Simulation summary

| Formula | Case | Theory | Remark | Free-surface segregation energy from a substitutional site in bulk Cu (negative if bound) (solute at its most stable site on either fracture surface) [eV] |
|---|---|---|---|---|
| F solute atom at the [001] symmetric tilt Σ5 (310) grain boundary in face-centred cubic Cu | one solute atom per 0.81 nm² | r2SCAN | not checked against measurements | -2.77 |